{"formula": "Mg(NO3)2", "sg": "#205", "case": "p-type carriers", "xc": "r2SCAN+SOC", "remark": "The holes are so heavy that they may hop rather than move in bands, which the calculation assumes", "highest power factor over relaxation time (300 K) [×10¹⁰ W/(m K² s)]": 4.1, "highest power factor over relaxation time (600 K) [×10¹⁰ W/(m K² s)]": 5.7, "highest power factor over relaxation time (900 K) [×10¹⁰ W/(m K² s)]": 6.4}
{"formula": "ordered AgBSe0.5S1.5", "sg": "#5", "xc": "DFT-r2SCAN", "energy above hull [meV/atom]": 83, "cohesive energy [eV/atom]": 3.97, "density [g/cm³]": 5.10}
{"formula": "TaNiGa", "sg": "F-43m", "xc": "DFT-r2SCAN", "isochoric specific heat at 298 K [J/(g K)]": 0.223}
{"formula": "SrVOF5", "sg": "#57", "xc": "DFT-HSE06", "electronic permittivity": 2.45, "refractive index": 1.56, "birefringence": 0.006, "reflectance below the gap": 0.048, "electronic polarisability [Å³ per formula unit]": 8.37}
{"formula": "SrCuSeF", "sg": "#129", "case": "p-type carriers", "xc": "HSE06+SOC", "Seebeck coefficient at 900 K (doping 1e+18 per cm³) [μV/K]": 712, "Seebeck coefficient at 900 K (doping 1e+19 per cm³) [μV/K]": 514, "Seebeck coefficient at 900 K (doping 1e+20 per cm³) [μV/K]": 319, "Seebeck coefficient at 900 K (doping 1e+21 per cm³) [μV/K]": 138}
{"formula": "CuAl2O4", "sg": "#141", "case": "evaluated at temperature T = 300 K", "xc": "DFT-r2SCAN", "frequency below which heat is carried in 100 nm grains (50%) [cm-1]": 153, "frequency below which heat is carried in 100 nm grains (90%) [cm-1]": 441}
{"formula": "LaGaSe2", "sg": "Cm", "case": "at 300 K", "xc": "r2SCAN+rVV10", "lattice thermal conductivity within one 100 nm grain (a) [W/(m K)]": 1.6, "lattice thermal conductivity within one 100 nm grain (b) [W/(m K)]": 1.8, "lattice thermal conductivity within one 100 nm grain (c) [W/(m K)]": 1.6}
{"formula": "SmNbO4", "sg": "#15", "case": "evaluated at temperature T = 600 K", "xc": "DFT-r2SCAN", "lattice thermal conductivity [W/(m K)]": 2.3, "isotopically pure lattice thermal conductivity [W/(m K)]": 2.3, "lattice thermal conductivity in 100 nm grains [W/(m K)]": 2.1, "lattice thermal diffusivity [mm²/s]": 0.78, "isochoric heat capacity [MJ/(m³ K)]": 2.96, "heat capacity weighted anharmonic linewidth percent of frequency": 5.6}
{"formula": "HfV3S6", "sg": "#182", "xc": "r2SCAN+U", "remark": "has imaginary modes; without LO-TO splitting", "highest zone-center phonon [cm⁻¹]": 403}
{"formula": "ZnTaO3F", "sg": "P-1", "case": "electrons", "xc": "HSE06+SOC", "highest power factor over relaxation time (300 K) [×10¹⁰ W/(m K² s)]": 10, "highest power factor over relaxation time (600 K) [×10¹⁰ W/(m K² s)]": 20, "highest power factor over relaxation time (900 K) [×10¹⁰ W/(m K² s)]": 27}
{"formula": "CaSi7N10", "sg": "Pc", "xc": "DFT-r2SCAN", "remark": "without LO-TO splitting", "highest zone-center phonon [cm⁻¹]": 1173}
{"formula": "Ga4SnS7", "sg": "Pc", "case": "at 300 K", "xc": "DFT-r2SCAN", "frequency below which heat is carried (50%) [cm-1]": 29, "frequency below which heat is carried (90%) [cm-1]": 121}
{"formula": "ZnInGeAs3", "sg": "#8", "case": "evaluated at temperature T = 600 K", "xc": "r2SCAN+rVV10", "lattice thermal conductivity within one 100 nm grain (a) [W/(m K)]": 3.1, "lattice thermal conductivity within one 100 nm grain (b) [W/(m K)]": 4.1, "lattice thermal conductivity within one 100 nm grain (c) [W/(m K)]": 3.0}
{"formula": "Sr2Ca2BiSbO", "sg": "#107", "xc": "r2SCAN+rVV10", "rms displacement at 298 K (Sr, c) [Å]": 0.106, "rms displacement at 298 K (Sr, perpendicular to c) [Å]": 0.100, "rms displacement at 298 K (Ca, c) [Å]": 0.098, "rms displacement at 298 K (Ca, perpendicular to c) [Å]": 0.089, "rms displacement at 298 K (Bi, c) [Å]": 0.089, "rms displacement at 298 K (Bi, perpendicular to c) [Å]": 0.091}
{"formula": "PtSe", "sg": "#131", "case": "p-type carriers", "xc": "HSE06+SOC", "highest power factor over relaxation time (300 K) [×10¹⁰ W/(m K² s)]": 21, "highest power factor over relaxation time (600 K) [×10¹⁰ W/(m K² s)]": 63, "highest power factor over relaxation time (900 K) [×10¹⁰ W/(m K² s)]": 100}
{"formula": "Mg2InMoO6", "sg": "#1", "xc": "r2SCAN+U", "highest phonon frequency [cm-1]": 798, "highest longitudinal phonon frequency at gamma [cm-1]": 798, "mean phonon frequency [cm-1]": 370, "Debye temperature of the mean phonon frequency [K]": 710, "widest phonon gap [cm-1]": 35, "zero point energy [meV/atom]": 68.9}